PBEsol on HSE06 geometries gives Sn on Ga's site with added F (charge 0; 2.8 Å into the amorphous InGaZnO4 from the interface; nearest its centre are O at 1.5 Å, Ga at 1.7 Å and O at 1.8 Å) in a stack of bilayer of a-Al<sub>2</sub>O<sub>3</sub> on top of a-InGaZnO<sub>4</sub> (remark: atoms' shifts narrowly missed their lab check; one small model of the interface; includes a wider rearrangement of the stack) an initial-state O 1s binding-energy shift caused by the defect (one atom 1.5 Å from the defect's centre) of 0.06 eV, an initial-state Ga 2p binding-energy shift caused by the defect (one atom 1.7 Å from the defect's centre) of 0.19 eV, an initial-state O 1s binding-energy shift caused by the defect (one atom 1.8 Å from the defect's centre) of 0.76 eV, an initial-state O 1s binding-energy shift caused by the defect (one atom 2.4 Å from the defect's centre) of -0.93 eV, an initial-state O 1s binding-energy shift caused by the defect (one atom 2.9 Å from the defect's centre) of -0.59 eV and an initial-state Zn 2p binding-energy shift caused by the defect (one atom 2.9 Å from the defect's centre) of -0.45 eV.

PBEsol on HSE06 geometries predicts that an O dangling bond (backed by one Si) with added CH3 (charge 0; 4.8 Å into the amorphous SiO2 from the interface; nearest its centre are C at 0.1 Å, H at 1.1 Å and H at 1.1 Å) in a stack of SiO<sub>2</sub>/Si(001) (remark: atoms' shifts narrowly missed their lab check; one small model of the interface) has an initial-state O 1s binding-energy shift caused by the defect (one atom 1.4 Å from the defect's centre) of 0.20 eV, an initial-state Si 2p binding-energy shift caused by the defect (one atom 2.6 Å from the defect's centre) of 0.08 eV, an initial-state O 1s binding-energy shift caused by the defect (one atom 2.9 Å from the defect's centre) of 0.05 eV, an initial-state O 1s binding-energy shift caused by the defect (one atom 3.0 Å from the defect's centre) of 0.07 eV, an initial-state O 1s binding-energy shift caused by the defect (one atom 3.2 Å from the defect's centre) of 0.01 eV and an initial-state O 1s binding-energy shift caused by the defect (one atom 3.4 Å from the defect's centre) of 0.16 eV.